DFT results

| compound | symmetry | system | functional | result |
|---|---|---|---|---|
| Pd2ScLu | Immm | - | r2SCAN | bulk modulus B_0 115 GPa |
| La2Cu4Ga3Sn | C222 | Si substituting for Ga (5-fold site), 1 in 9 | PET-OMAD-S (machine-learned potential) | substitution energy -0.62 eV |
| MoWTa4 | P4/mmm | (110) face, 9.1 Å film | HSE12s+SOC | work function φ 4.87 eV |
| VMgGe | P4/nmm | (100) face, 5.7 Å film | AM05 | electronic density of states near the Fermi level (within about 0.2 eV) 0.843 states/eV per atom; DOS spin polarization near E_F 11.93 %; maximum local spin moment 0.899 μB |
| Pd5Pt2Fe2 | C2/m | (010) face, 5.7 Å film | r2SCAN | net magnetic moment μ 1.01 μB/atom |
| InGaZnO4 | R3m | - | r2SCAN | ΔE_f -1.91 eV/atom |
| Zn2MgO3 | C2221 | Ca on the Mg site (Ca_Mg), 1 in 8 | SevenNet-l3i5 (machine-learned potential) | substitution energy -0.10 eV |
| FeSeS | P213 | (001) surface, 8.3 Å film | LDA | EA 4.79 eV |